DFT results

Formula; Case; Theory; Remark; Result
a 4-layer stack of GaSe in AbbA CaaC AccA CaaC stacking; sites lettered from the bottom, anions in capitals; optB86b-vdW; not checked against measurements; "atom-averaged electrostatic potential of layer 2 minus that of layer 1 (counting from the bottom) 35.9 mV; atom-averaged electrostatic potential of layer 3 minus that of layer 2 (counting from the bottom) -1.2 mV; atom-averaged electrostatic potential of layer 4 minus that of layer 3 (counting from the bottom) -11.2 mV"
a 6-layer stack of WSe2 in AbA CaC AbA CaC AbA BcB stacking; sites lettered from the bottom, anions in capitals; rev-vdW-DF2; not checked against measurements; "atom-averaged electrostatic potential of layer 2 minus that of layer 1 (counting from the bottom) 61.0 mV; atom-averaged electrostatic potential of layer 3 minus that of layer 2 (counting from the bottom) -50.3 mV; atom-averaged electrostatic potential of layer 4 minus that of layer 3 (counting from the bottom) 50.3 mV; atom-averaged electrostatic potential of layer 5 minus that of layer 4 (counting from the bottom) -52.4 mV; atom-averaged electrostatic potential of layer 6 minus that of layer 5 (counting from the bottom) -62.3 mV"